First-principles data

* 8H-SiC (P63mc), Pd substituting for Si (site 1 of 4), 3.12% Pd: DFT-PBEsol (remark: doubtful: the moment doesn't fit the electron count, so bands are partly filled on this k-mesh) net spin magnetic moment per cell 0.755 Bohr magnetons, largest local magnetic moment (spin contribution) 0.216 Bohr magnetons
* cupric molybdate-III (#2), Li-on-Mo substitution, 1 of 4 replaced: vdW-DF2 (remark: not the ground state; doubtful: the moment doesn't fit the electron count, so bands are partly filled on this k-mesh) net spin magnetic moment per cell 1.808 Bohr magnetons, largest local magnetic moment (spin contribution) 0.758 Bohr magnetons
* cubic barium zirconium oxide (#221), Rh-on-Zr substitution, 1 of 7 replaced: DFT (r2SCAN) net spin magnetic moment per cell 1 Bohr magnetons, largest local magnetic moment (spin contribution) 0.661 Bohr magnetons
* β-indium(II) selenide, Ir-on-Se substitution, 1 of 16 replaced: HSE06+D3(BJ) (remark: doubtful) net spin magnetic moment per cell 1 Bohr magnetons
* Cu₂UBa₂S₅ (#12), neutral missing Ba atom, 30-atom simulation cell: DFT-PBEsol net spin magnetic moment per cell 4 Bohr magnetons, largest local magnetic moment (spin contribution) 1.306 Bohr magnetons
* CuCoCaGe₂ (#119), neutral antisite Ge on the Cu sublattice, 25-atom simulation cell: DFT-PBEsol (remark: doubtful) net spin magnetic moment per cell 1.3 Bohr magnetons
* K₂H₂FeOF₅ (#15), neutral interstitial O, 44-atom simulation cell: DFT (LDA) net spin magnetic moment per cell 20 Bohr magnetons, largest local magnetic moment (spin contribution) 4.258 Bohr magnetons
* VCa₂O₃ (#71), Cl-on-O substitution (site 1 of 2), 1 of 24 replaced: DFT (r2SCAN) net spin magnetic moment per cell 1 Bohr magnetons, largest local magnetic moment (spin contribution) 2.718 Bohr magnetons
* HP2-SiS2 (P21/c), Co substituting for Si (site 3 of 3), 1 in 12: DFT (LDA) net spin magnetic moment per cell 1.015 Bohr magnetons, largest local magnetic moment (spin contribution) 0.754 Bohr magnetons
* Cs2MoOCl5 (I4mm), S substituting for O, 1 in 4: r²SCAN+D3(BJ)-ATM net spin magnetic moment per cell 4 Bohr magnetons, largest local magnetic moment (spin contribution) 0.785 Bohr magnetons
* Rb3KCu2P2 (Pm), neutral Rb vacancy (site 2 of 3), 32-atom cell: hybrid DFT (HSE06) (remark: doubtful) net spin magnetic moment per cell 1 Bohr magnetons
* ordered AlAs₀.₅Sb₀.₅ (#156), neutral missing As atom (site 2 of 2), 32-atom simulation cell: rev-vdW-DF2 (remark: doubtful: the moment doesn't fit the electron count, so bands are partly filled on this k-mesh) net spin magnetic moment per cell 0.799 Bohr magnetons, largest local magnetic moment (spin contribution) 0.042 Bohr magnetons
* AgAlO2 (Pna21), Nb substituting for Ag, 1 in 8: DFT (r2SCAN) (remark: doubtful: the moment doesn't fit the electron count, so bands are partly filled on this k-mesh) net spin magnetic moment per cell 2.889 Bohr magnetons, largest local magnetic moment (spin contribution) 1.467 Bohr magnetons
* magnesium dicarbide (#136), Rh-on-Mg substitution, 1 of 16 replaced: DFT (LDA) net spin magnetic moment per cell 1 Bohr magnetons, largest local magnetic moment (spin contribution) 0.579 Bohr magnetons
* CoMn₂Ge (#123), neutral missing Co atom, 32-atom simulation cell: hybrid DFT (HSE06) net spin magnetic moment per cell 69.32 Bohr magnetons, largest local magnetic moment (spin contribution) 3.725 Bohr magnetons
* Al₅GaSc₂N₈ (#8), neutral missing Al atom (site 3 of 4), 32-atom simulation cell: DFT (r2SCAN) (remark: doubtful) net spin magnetic moment per cell 3 Bohr magnetons
* RuNi₂CaO₆ (#146), Al-on-Ru substitution, 1 of 4 replaced: DFT (r2SCAN) net spin magnetic moment per cell 19 Bohr magnetons, largest local magnetic moment (spin contribution) 1.701 Bohr magnetons
* BaSi₄O₉ (#188), Nb-on-Si substitution (6-fold site), 1 of 8 replaced: r²SCAN+D3(BJ)-ATM net spin magnetic moment per cell 1 Bohr magnetons, largest local magnetic moment (spin contribution) 0.590 Bohr magnetons
* Zn₂CdMgO₄ (#82), P-on-O substitution, 1 of 16 replaced: DFT (r2SCAN) (remark: doubtful) net spin magnetic moment per cell 0.333 Bohr magnetons, largest local magnetic moment (spin contribution) 0.121 Bohr magnetons
* TlPS₃ (#71), neutral antisite S on the P sublattice, 40-atom simulation cell: DFT (LDA) net spin magnetic moment per cell 1 Bohr magnetons, largest local magnetic moment (spin contribution) 0.263 Bohr magnetons
* ScBa₂SbO₆ (#225), P-on-O substitution, 1 of 24 replaced: DFT (r2SCAN) net spin magnetic moment per cell 1 Bohr magnetons, largest local magnetic moment (spin contribution) 0.418 Bohr magnetons
* ZnSiO3 (R32), neutral Si vacancy, 40-atom cell: PBEsol+D3(BJ) net spin magnetic moment per cell 3.989 Bohr magnetons, largest local magnetic moment (spin contribution) 0.409 Bohr magnetons
* anatase titanium(IV) oxide (#141), Au-on-Ti substitution, 1 of 10 replaced: DFT (r2SCAN) net spin magnetic moment per cell 1 Bohr magnetons, largest local magnetic moment (spin contribution) 0.396 Bohr magnetons
* Al₅Ga₂N₇ (#12), C-on-N substitution (next to 4 Al and 2 Ga), 1 of 21 replaced: DFT-PBEsol (remark: doubtful: the moment doesn't fit the electron count, so bands are partly filled on this k-mesh) net spin magnetic moment per cell 0.890 Bohr magnetons, largest local magnetic moment (spin contribution) 0.219 Bohr magnetons
* beta-PbO2 (P42/mnm), Sc substituting for Pb, 1 in 8: DFT (r2SCAN) (remark: doubtful) net spin magnetic moment per cell 0.929 Bohr magnetons, largest local magnetic moment (spin contribution) 0.134 Bohr magnetons
* Pb₂Cd₂RbCs₃ (#6), neutral missing Cs atom (site 3 of 3), 32-atom simulation cell: r²SCAN50 net spin magnetic moment per cell 1 Bohr magnetons, largest local magnetic moment (spin contribution) 0.202 Bohr magnetons
* Ni₅Ba₆O₁₅ (#155), Fe-on-Ni substitution (site 3 of 3), 1 of 5 replaced: BLYP net spin magnetic moment per cell 4 Bohr magnetons, largest local magnetic moment (spin contribution) 1.649 Bohr magnetons
* potassium lutetium double tungstate (#15), neutral missing Lu atom, 48-atom simulation cell: WC net spin magnetic moment per cell 2.996 Bohr magnetons, largest local magnetic moment (spin contribution) 0.651 Bohr magnetons
* Sn₂Pb₃MgSe₆ (#156), neutral antisite Pb on the Se sublattice (site 6 of 6), 36-atom simulation cell: DFT (LDA) net spin magnetic moment per cell 0.001 Bohr magnetons, largest local magnetic moment (spin contribution) 0.000 Bohr magnetons
* zinc selenite (#62), P-on-O substitution (1-fold site), x_P = 4.17%: DFT-PBEsol net spin magnetic moment per cell 1 Bohr magnetons, largest local magnetic moment (spin contribution) 0.373 Bohr magnetons
* beta-NaFeO2-type lithium indium disulfide, neutral antisite Li on the In sublattice, 32-atom simulation cell: PBEsol+D3(BJ) (remark: doubtful: the moment doesn't fit the electron count, so bands are partly filled on this k-mesh) net spin magnetic moment per cell 1.878 Bohr magnetons, largest local magnetic moment (spin contribution) 0.239 Bohr magnetons
* Sr2Cu2HfSe5 (C2/m), Co substituting for Cu, 16.7% Co: DFT (r2SCAN) net spin magnetic moment per cell 2 Bohr magnetons, largest local magnetic moment (spin contribution) 1.919 Bohr magnetons